Calculated properties

With r²SCAN+rVV10 shifted to the HSE06 gap, we obtain for C32H30N10O4S2 (P-1) a direct absorption edge (α = 1 μm⁻¹) of 3.03 eV, a theoretical absorption edge offset above Eg of 0.04 eV, a direct absorption edge (α = 10 μm⁻¹) of 3.47 eV, an α at 589 nm (direct transitions only) of 0.00 per μm and an ideal PCE at 0.5 μm absorber thickness (direct transitions only) of 2.7 %.

Calculations on BaMn(AsO4)2 (C2/m) with r²SCAN+U shifted to the HSE06 gap yield a direct absorption edge (α = 1 μm⁻¹) of 4.05 eV, a theoretical absorption edge offset above Eg of 0.48 eV, a direct absorption edge (α = 10 μm⁻¹) of 4.16 eV, an α at 589 nm (direct transitions only) of 0.00 per μm and an ideal PCE at 0.5 μm absorber thickness (direct transitions only) of 0.3 %.

Calculations on PdCuBaF6 (C2) with r²SCAN shifted to the HSE06 gap yield a direct absorption edge (α = 1 μm⁻¹) of 4.42 eV, a theoretical absorption edge offset above Eg of 0.32 eV, a direct absorption edge (α = 10 μm⁻¹) of 4.85 eV, an α at 589 nm (direct transitions only) of 0.00 per μm and an ideal PCE at 0.5 μm absorber thickness (direct transitions only) of 0.0 %.

Calculations on apatite-type Mn3Ba5O12F with r²SCAN+U shifted to the HSE06 gap yield a direct absorption edge (α = 1 μm⁻¹) of 3.64 eV, a theoretical absorption edge offset above Eg of 0.00 eV, a direct absorption edge (α = 10 μm⁻¹) of 3.88 eV, an α at 589 nm (direct transitions only) of 0.00 per μm and an ideal PCE at 0.5 μm absorber thickness (direct transitions only) of 0.7 %.

Calculations on C6H6CuN2O4 (C2/c) with r²SCAN+rVV10 shifted to the HSE06 gap yield a direct absorption edge (α = 1 μm⁻¹) of 4.15 eV, a theoretical absorption edge offset above Eg of 0.01 eV, a direct absorption edge (α = 10 μm⁻¹) of 4.21 eV, an α at 589 nm (direct transitions only) of 0.00 per μm and an ideal PCE at 0.5 μm absorber thickness (direct transitions only) of 0.0 %.

With r²SCAN+rVV10 shifted to the HSE06 gap, we obtain for C6H4N2O7U (C2) a direct absorption edge (α = 1 μm⁻¹) of 4.21 eV, a theoretical absorption edge offset above Eg of 0.05 eV, a direct absorption edge (α = 10 μm⁻¹) of 4.97 eV, an α at 589 nm (direct transitions only) of 0.00 per μm and an ideal PCE at 0.5 μm absorber thickness (direct transitions only) of 0.0 %.

With r²SCAN+U+rVV10 shifted to the HSE06 gap, we obtain for Mo2K3Br9 (P6_3/m) a direct absorption edge (α = 1 μm⁻¹) of 3.54 eV, a theoretical absorption edge offset above Eg of 0.25 eV, a direct absorption edge (α = 10 μm⁻¹) of 4.09 eV, an α at 589 nm (direct transitions only) of 0.00 per μm and an ideal PCE at 0.5 μm absorber thickness (direct transitions only) of 1.2 %.

Calculations on NH4HPO3F (P-1) with r²SCAN+rVV10 shifted to the HSE06 gap yield a direct absorption edge (α = 1 μm⁻¹) of 8.27 eV, a theoretical absorption edge offset above Eg of 0.75 eV, a direct absorption edge (α = 10 μm⁻¹) of 9.42 eV, an α at 589 nm (direct transitions only) of 0.00 per μm and an ideal PCE at 0.5 μm absorber thickness (direct transitions only) of 0.0 %.